DFT results

When Co2Pt2NiAl(010) surface in No. 12 (3.7 Å slab) is calculated with HSE06 (remark: doubtful: the cells may be in different spin or electronic states, so their differences needn't come from the stated change), the DOS near E_F (about ±0.2 eV) is 0.254 states/eV per atom, the spin polarisation near the Fermi level is 13.11 % and the maximum spin magnetic moment on a single atom is 2.321 μB.

When ordered In0.2Al0.8P0.2Sb0.8(100) surface in No. 82 (19.2 Å slab) is calculated with HSE06, the electron affinity is 4.23 eV.

When cadmium hexafluorozirconate(001) surface in No. 225 (4.2 Å slab) is calculated with GAM, the E_vac − E_VBM is 9.08 eV.

We ran PBEsol+DMFT on Heusler NbCo2Al(110) surface (4.2 Å slab) and found that its largest lasting magnetic moment of any d shell in the paramagnetic regime is 0.206 μB, its highest instantaneous on-site magnetic moment of the d electrons is 1.751 μB and its mass enhancement m*/m is 1.284.

When CaMg6Zn6 in P6/mmm is calculated with PBEsol, the lowest optical phonon frequency at Γ (imaginary shown as negative) is 54.04 cm^-1.

When substitutional thallium on the aluminum site in YGaAl2 in No. 123 (on 1 of 16 sublattice sites) is calculated with LDA, the DOS near E_F (about ±0.4 eV) is 0.359 states/eV per atom.

We ran r2SCAN on Hg2MgO3 in No. 36 and found that its ΔE_f is -1.13 eV per atom.

When a neutral C interstitial in Zr4NiGe in I422 (24-atom cell) is calculated with HSE06, the DOS near E_F (about ±0.4 eV) is 0.743 states/eV per atom.

We ran PBEsol on substitutional tungsten on the scandium site in ScHfSb in No. 129 (on 1 of 8 sublattice sites) and found that its substitution energy E_sub is 3.23 eV.

When KSrRhH6(110) surface in No. 216 (5.4 Å slab) is calculated with HISS, the electron affinity is 1.07 eV.

When AuCu2Ag in No. 123 is calculated with HSE06, the DOS near E_F (about ±0.4 eV) is 0.226 states/eV per atom.

We ran AM05 on barium tin oxide(11-20) surface in No. 148 (8.5 Å slab) and found that its E_vac − E_VBM is 4.94 eV. Experiment gives BaSnO3 (Pm-3m) an ionisation energy of 7.01 eV.

When Ta4Mn5NbNi2 in No. 12 is calculated with BEEF-vdW (remark: doubtful: it includes the strain energy of another functional's geometry), the mixing energy relative to Ta2Nb3Ni and Ta2Mn3Ni in the R-3m structure is 22.98 meV per atom.

When Ga substituting for Co (site 1 of 5) in Fe3Co5 in P4mm (1 in 20) is calculated with r2SCAN, the a-axis length is 2.823 Å, the unit-cell edge length c is 11.41 Å, the doped-site bond distance d_avg, averaged over the 8 nearest neighbours is 2.494 Å and the ΔV/V (per-atom volumes) is 0.750 %.

When substitutional zirconium on the hafnium site in Hf3Zn3N in No. 227 (on 1 of 12 sublattice sites) is calculated with HISS, the DOS near E_F (about ±0.4 eV) is 0.475 states/eV per atom.

We ran PBEsol on substitutional cobalt on the rhodium site in TiIr6Rh in No. 225 (on 1 of 4 sublattice sites) (remark: doubtful) and found that its net μ_spin per cell is 1.655 μB.

We ran r2SCAN on Ti4Ni2Al5 in No. 10 and found that its ΔE_f is -0.44 eV per atom.

When a 2D sheet of Li2TeCl6 in No. 162 (3-layer) is calculated with r2SCAN+D3(BJ), the electron affinity is 4.39 eV.

When Co2Ni3Al5 in No. 12 is calculated with PBEsol, the volume is 11.6 Å3/atom.

We ran r2SCAN on CoNiZnGe in F-43m and found that its volume is 11.8 Å3/atom.

We ran PBEsol on substitutional indium on the gold site in Co2AuSn in No. 47 (+1% equibiaxial strain parallel to (100), a {110} plane of the underlying tetragonal lattice, In doping level 25%) and found that its a-axis length is 3.556 Å, its b is 3.993 Å, its unit-cell edge length c is 4.033 Å, its doped-site bond distance d_avg, averaged over the 12 nearest neighbours is 2.742 Å and its ΔV/V (per-atom volumes) is 0.913 %.

When La2TeH4 in No. 166 is calculated with ωB97X, the calculated maximum bandgap in the neighbourhood of the Fermi energy is 7.077 eV and the calculated ε(lowest unoccupied) − ε(highest occupied) is 7.077 eV.

When CaPt3P in Pm is calculated with HSE06, the DOS near E_F (about ±0.4 eV) is 0.382 states/eV per atom.

We ran r2SCAN+SOC on Sc2Cu2Sn(110) surface in No. 65 (3.9 Å slab) (remark: doubtful) and found that its DOS near E_F (about ±0.2 eV) is 0.985 states/eV per atom.